First-principles data

According to r²SCAN ΔSCF on r²SCAN+rVV10 geometries, a C atom (in C3H9O3Si; bonded to 3 H and Si; one of 2 alike) of the adsorbed product of the step O-SiMe3* + O3 → O-SiMe2(CH2-OOOH)* (earlier: SiMe3(NMe2) binds at O-H and loses NMe2 as HNMe2) on (101) face of alpha-cristobalite SiO2 carrying 4.9 hydroxyls per square nanometre as single silanols (coverage 0.61 per nm²) (remark: its lab check passed, but had no case like this; the product may have lower forms) has a C 1s core-electron binding energy (CEBE) from the adsorbate-free substrate's vacuum level on a scale anchored to one measured line of 289.70 eV.